First-principles data

[GGA-PBEsol] perovskite polymorph of GdScO3, (001) film, -1% epitaxial strain, P21/m structure, pseudocubic cell with a ≤ b (remark: the same calculation in PBEsol on the r2SCAN+rVV10 structure missed its lab check): high-frequency dielectric constant along a = 4.94, electronic dielectric constant ε∞ along b = 4.67, c-axis electronic dielectric constant = 4.94
[r2SCAN+rVV10] unsupported (210) thin film of brookite-phase TiO2 with 4 cation layers, indices based on a 9.2 × 5.4 × 5.1 Å unit cell, bare surfaces (remark: this method missed its lab check): interlayer relaxation between cation layers 1 and 2 relative to the bulk (numbered from the surface, averaged over both faces) = -0.4 %, interlayer relaxation between cation layers 2 and 3 relative to the bulk (numbered from the surface, averaged over both faces) = -0.8 %
[scalar-relativistic r2SCAN] isolated neutral S–Ru atom pair, lowest electronic state found, interaction energy divided by the bare nuclear Coulomb repulsion (remark: not checked against measurements): ratio of the interatomic potential to the unscreened nuclear Coulomb repulsion at 0.25 Å = 0.188, ratio of the interatomic potential to the unscreened nuclear Coulomb repulsion at 0.3 Å = 0.149, ratio of the interatomic potential to the unscreened nuclear Coulomb repulsion at 0.35 Å = 0.121, ratio of the interatomic potential to the unscreened nuclear Coulomb repulsion at 0.4 Å = 0.0974, ratio of the interatomic potential to the unscreened nuclear Coulomb repulsion at 0.45 Å = 0.0781, ratio of the interatomic potential to the unscreened nuclear Coulomb repulsion at 0.5 Å = 0.0636
[r2SCAN-D4//ωB97X-D3(BJ)] gas-phase dissociative electron attachment e⁻ + MoCp(OH) → MoCp⁻ + OH (remark: not checked against measurements): thermochemical onset at 0 K = 4.16 eV
[r2SCAN with HSE06 band edges] orthorhombic ordered Hf0.5Zr0.5O2 (space group Cmmm), La on the Hf site, dopant-favourable growth limit, (Δμ_La, Δμ_Hf) = (-8.08, -9.21) eV with respect to the elements (remark: the host itself is unstable; the chemical potentials are unsure; not checked against measurements): formation energy in the +1 charge state with the Fermi level at the valence band maximum = 3.13 eV, formation energy in the -1 charge state with the Fermi level at the valence band maximum = 3.62 eV, midgap formation energy = 0.97 eV
[r2SCAN+rVV10] bare Cu(111) slab, reaction Si2Cl6 → Si2Cl5* + Cl* at a full inhibitor layer of butanethiol (bound by BuSH → C4H9S* + ½ H2; 6.1 per nm²), less one molecule per cell,, 1.48 nm² periodic slab model (remark: not checked against measurements; the inhibitors move aside, over an unknown barrier): ΔE‡ relative to the separated reactants = 1.21 eV, transition-state energy relative to the adsorbed state = 1.78 eV, ΔE‡ shift of the TS level by the inhibitor (inhibited − uninhibited, best site on each) = 1.22 eV, reaction energy to the adsorbed products, relative to the separated reactants = 0.92 eV
[RPBE//r2SCAN+rVV10] bare (100) face of TiN, inhibitor layer of methoxytrimethylsilane (bound by SiMe3(OMe) → SiC4H11O* + ½ H2), 1.78 nm² periodic slab model (remark: r2SCAN+rVV10 missed its lab check on layers' densities and losses; its electronic state is in doubt; this layer may not form): saturation density of molecules, until sites are exhausted or further molecules bind over 0.5 eV more weakly than the first = 2.2 molecules per nm²
[RPBE] isolated Pd adatom on Pt(110) (remark: the same calculation in r2SCAN+rVV10 missed its lab check on barriers): Ed (hopping, easiest direction) = 0.630 eV, activation energy for adatom hopping in the second easiest direction = 1.112 eV, Ea (exchange mechanism, adatom with surface atom) = 0.805 eV